DFT results

With r²SCAN+U, we obtain for orthorhombic perovskite NiNaF3 a field gradient Vzz (Na) of -0.63 ×10²¹ V/m², a field gradient's asymmetry (Na) of 0.47, a quadrupole coupling size (Na) of 1.59 MHz, a highest NQR line (Na) of 0.826 MHz, a field gradient Vzz (Ni) of -0.097 ×10²¹ V/m² and a field gradient's asymmetry (Ni) of 0.73.
With r²SCAN, we obtain for UCr3Na3Se8 (R-3m) a field gradient Vzz (Na) of -0.27 ×10²¹ V/m², a field gradient's asymmetry (Na) of 0.86, a quadrupole coupling size (Na) of 0.673 MHz, a highest NQR line (Na) of 0.375 MHz, a field gradient Vzz (Cr) of -1.39 ×10²¹ V/m² and a field gradient's asymmetry (Cr) of 0.50.
Calculations on MgCs2I2Br2 (I4/mmm) with r²SCAN+rVV10 yield a field gradient Vzz (Cs) of -2.80 ×10²¹ V/m², a field gradient's asymmetry (Cs) of 0.00, a quadrupole coupling size (Cs) of 0.232 MHz, a highest NQR line (Cs) of 0.050 MHz, a field gradient Vzz (Mg) of -1.07 ×10²¹ V/m² and a field gradient's asymmetry (Mg) of 0.00.
With r²SCAN+rVV10, we obtain for Sc2CBr2 (P-3m1) a field gradient Vzz (Br) of 6.62 ×10²¹ V/m², a field gradient's asymmetry (Br) of 0.00, a quadrupole coupling size (Br) of 49.4 MHz and a highest NQR line (Br) of 24.7 MHz.